VZn4Li3S8 (001) surface [P-4, #81] by r2SCAN => surface energy 0.4 J/m²